{"formula": "Pd2Co2GeSi", "sg": "P-6m2, No. 187", "xc": "GGA-PBEsol", "remark": "not the ground state", "density [g/cm³]": 9.427, "mean distance to the nearest neighbour [Å]": 2.429, "lattice constant a [Å]": 4.113, "lattice constant c [Å]": 5.187, "mean distance from the Co site to its 14 nearest neighbours [Å]": 2.690}
{"formula": "CaGa2Sb2", "sg": "R-3m, No. 166", "xc": "GGA-PBE", "density [g/cm³]": 4.878, "mean distance to the nearest neighbour [Å]": 2.739, "lattice constant a [Å]": 4.349, "lattice constant c [Å]": 26.38, "mean distance from the Sb site to its 3 nearest neighbours [Å]": 2.738}